Calculated properties

compound & symmetry & system & functional & remark & highest zone-center phonon frequency [cm⁻¹] \\
\hline
CoAl & Pm-3m & on the lattice of IrAl & GGA-PBE & without LO-TO splitting & 247 \\